Simulation summary

orthorhombic Pd₄Cu₅(010) (space group Immm), d_slab = 8.0 Å / DFT-HSE06 / work function 4.62 eV
monoclinic Fe₃Co₂Pt₃Ni₄ (space group Pm), palladium replacing nickel (Pd_Ni) (next to 4 Fe, 5 Ni and 3 Pt), sublattice concentration 1/8 / DFT-r2SCAN / density of states within about 0.4 eV of the Fermi level 0.552 states/eV per atom / spin polarisation near the Fermi level -43.90 % / net spin moment of the cell 34.29 μB / largest spin moment on one atom 3.319 μB
Ba4Ag2O (space group P21/m), (010) surface, 11.7 Å film / DFT-HSE06 / work function 2.31 eV
Mg3Cd2Zn3O8 (space group Cm), neutral Zn vacancy (site 3 of 3), 32-atom cell, from the pure elements / DFT-r2SCAN / formation energy 6.40 eV